DFT results

rhombohedral Ta2CS in R-3m, (11-20) facet, film thickness 4.9 Å
functional: r2SCAN meta-GGA
calculated electronic band gap: 0.00 eV

trigonal In2SeS in P-3m1
functional: PBE+D3(BJ)
V/N: 27.8 Å³ per atom

K8Sb5P in Cm
functional: PET-MAD-S 1.6 (machine-learned potential)
V/N: 38.2 Å³ per atom

tungstenite (tungsten disulfide) in P63/mmc, W_{S}^{0} defect, 24-atom simulation cell
functional: vdW-DF-cx
total magnetic moment per cell: 2 μ_B
max. atomic spin moment m_s: 1.467 μ_B

W2MoS4Se2, 2D form
functional: DFT (PBEsol)
remark: doubtful
electron affinity: 4.07 eV

AlIn in P4/mmm, Pb substituting for In, 1 in 16
functional: r2SCAN+rVV10
remark: doubtful
average DOS within approximately ±0.4 eV of the Fermi level: 0.387 states/eV per atom

orthorhombic Zr2Pt2Si3Ge in Pmm2
functional: DFT (PBE)
remark: doubtful: it includes the strain energy of another functional's geometry
energy of mixing ΔE_mix (reference states: ZrPtSi2 and ZrPtGe2, both in space group Pmma): -1.738 meV/atom

monoclinic BaSnS2 in P21/c, (010) facet, film thickness 5.9 Å
functional: DFT-LDA
ionization potential (IP): 4.14 eV

ferroelectric lithium niobate in R3c, (11-20) facet, film thickness 5.1 Å
functional: DFT (PBEsol)
electron affinity: 2.80 eV
experimental value: LiNbO3 (R3c): electron affinity = 1.5 eV

cubic Na2CdPb in F-43m, (110) facet, film thickness 10.6 Å
functional: WC
remark: doubtful
average DOS within approximately ±0.2 eV of the Fermi level: 0.146 states/eV per atom

orthorhombic calcium magnesium silicide in Pnma, (001) facet, film thickness 16.5 Å
functional: r2SCAN+D3(BJ)
ionization potential (IP): 2.62 eV

orthorhombic InAlN2 in Pna21, (100) facet, film thickness 8.6 Å
functional: HSE06@PBE
electron affinity: 4.10 eV

brookite titanium dioxide
functional: SevenNet-l3i5 (machine-learned potential)
E_form: -3.03 eV per atom
experimental value: formation enthalpy = -941.8 kJ/mol (brookite, 298 K)

MgPbO2 in P4mm, sheet, 1 layer
functional: r2SCAN+rVV10
remark: doubtful
ionization potential (IP): 4.55 eV

rutile chromium dioxide in P42/mnm, (100) facet, film thickness 11.1 Å
functional: DFT (PBE)
average DOS within approximately ±0.2 eV of the Fermi level: 0.361 states/eV per atom
spin polarization around the Fermi energy: 100 %
max. atomic spin moment m_s: 2.231 μ_B

SnMoS4 in Cm, sheet, 1 layer
functional: PBE+D3(BJ)
E_form: -0.37 eV per atom